DFT results

When V2NiPd5 (I4/mmm, tetragonal) is calculated with r2SCAN+rVV10 (remark: doubtful), the net spin moment is 0.32 Bohr magnetons per atom.

We ran r2SCAN+SOC on HfCoNiSi2 (I-4m2, tetragonal) and found that its net spin moment is 0.24 Bohr magnetons per atom.